First-principles data

At the TASK level, interstitial O near the monoclinic HfO₂(001)/amorphous SiO₂ interface (0.3 Å into the monoclinic HfO2 from interface 2, bonded to 2 Si at charge +2, bonded to 2 Si at charge -2) (remark: one site in one model; shallow levels aren't counted; the defect moves or rebonds away from this site; its depth differs with its charge) shows an equilibrium defect charge state for EF at the monoclinic HfO₂ VBM of 2 e and a q_stable (EF at CBM of m-HfO₂) of -2 e.